Nb2TiN3 (space group Immm), +3% biaxial strain in the (100) plane, other dimensions held; r²SCAN; avg. NN distance r_NN: 2.185 Å; smallest first-neighbour distance of niobium: 2.244 Å; first-shell Nb bond distance (max.): 2.268 Å
MgIr2Si2 (space group Pmmn); PET-MAD-S 1.6 (machine-learned potential); enthalpy of formation: -0.6 eV/atom
ordered Si0.5Sn0.5 (space group P63mc), +1% biaxial strain in the (0001) plane; WC (remark: without LO-TO splitting); highest phonon wavenumber at q = 0 (without LO–TO splitting): 342 cm⁻¹
Ba4SnGeBi4 (space group Cm); PET-OMat-S (machine-learned potential); enthalpy of formation: -0.7 eV/atom
Ag3CuSe2 (space group R32); TPSS; density of electronic states g(E) within roughly 0.2 eV on either side of the Fermi level: 0.055 states/eV per atom
TiVPtS6 (space group Cm); r2SCAN+D3(BJ); mean atomic volume: 19 Å^3/atom
MgCuP (space group P4/nmm); PET-OMat-S (machine-learned potential); mean atomic volume: 15 Å^3/atom
Cs3NbO4 (space group Imm2); Hartree-Fock; computed bandgap energy: 12.0 eV
CuPAsN (space group I212121); PET-OMat-S (machine-learned potential); lowest zone-centre optic mode frequency (negative when imaginary): -85.08 cm⁻¹
Y2Ir6B (space group Fm-3m), -2% biaxial strain in the (001) plane; r²SCAN; density of electronic states g(E) within roughly 0.2 eV on either side of the Fermi level: 0.421 states/eV per atom; ⟨σ_∥⟩ (tension positive): -9.042 GPa
FeCo2Pt5 (space group Amm2); GGA-PBEsol; computed bandgap energy: 0.0 eV
ScSeS (space group P-1); GGA-PBEsol; mean atomic volume: 20 Å^3/atom